| Crystal | Space group | System | Method | Result |
|---|---|---|---|---|
| AsNa₂ | I4/mcm | - | r2SCAN | lowest principal plasma energy 1.22 eV; principal plasma energy ratio ħω_p,mid/ħω_p,max 0.18; solar absorptance of a flat surface 55 %; visible light transmittance of a film 10 nm thick 72 %; localized surface plasmon resonance quality factor −ε_1/ε_2 at 555 nm 0.00; optical reflectivity at a wavelength of 555 nm 48 % |
| FGa₄O₇Zn₂ | R3m | - | r2SCAN | lowest principal plasma energy 3.20 eV; principal plasma energy ratio ħω_p,mid/ħω_p,max 1; solar absorptance of a flat surface 55 %; visible light transmittance of a film 10 nm thick 98 %; localized surface plasmon resonance quality factor −ε_1/ε_2 at 633 nm 0.00; optical reflectivity at a wavelength of 633 nm 6 % |
| Hf₈Li₃MgN₁₆Zr₄ | Fmm2 | - | r2SCAN | lowest principal plasma energy 3.20 eV; principal plasma energy ratio ħω_p,mid/ħω_p,max 0.90; solar absorptance of a flat surface 54 %; visible light transmittance of a film 10 nm thick 83 %; localized surface plasmon resonance quality factor −ε_1/ε_2 at 633 nm 0.00; optical reflectivity at a wavelength of 633 nm 33 % |
| Al₁₇Cu₁₂ | I-43m | wavelength: 1240, thickness: 10 | r2SCAN | lowest principal plasma energy 5.59 eV; principal plasma energy ratio ħω_p,mid/ħω_p,max 1; optical reflectivity at a wavelength of 1240 nm 84 %; localized surface plasmon resonance quality factor −ε_1/ε_2 at 1240 nm 0.87; perceptual lightness L* 89; a* 0.00 |